Calculated properties

sublimation 1/2 In2(C6H9F3NO)2(Me)4(s) → InC8F3H15NO(g) (C6H9F3NO has SMILES CC(C)(C)N=C([O-])C(F)(F)F), hypothetical P21/c molecular crystal with the packing of its Al counterpart, primitive cell with Z = 2, disorder represented by an ordered model | PBE0-D4//rev-vdW-DF2 (remark: the same calculation in rev-vdW-DF2 missed its lab check on differences between like compounds) | static-lattice sublimation energy 98.6 kJ mol⁻¹ | latent heat of sublimation at 298 K, estimated by subtracting 2RT from the static energy 93.6 kJ mol⁻¹
a-InGaZnO4 at a low density of 5.24 g/cm³, O atom (bonded to 3 In and 1 Ga; to 3 In without the defect; 3.69 Å from the defect) at interstitial H (charge -1; as a hydroxyl; nearest metals In at 2.6 Å, Zn at 2.6 Å, Ga at 3.0 Å, Ga at 3.0 Å and Ga at 3.1 Å) | r2SCAN meta-GGA (remark: not checked against measurements; a learned potential made the glass; metals trap two of the electrons, and in HSE06 such forms are almost never as stable as charge +1; without the cell's charged background, about 0.2 eV higher per unit of positive charge; with the core hole its sign may differ) | O 1s XPS binding energy shift (initial-state approximation) referenced to the mean of all O sites in the defect-free film -0.20 eV | O 1s binding energy shift in the initial-state approximation, relative to the same atom without the defect 0.12 eV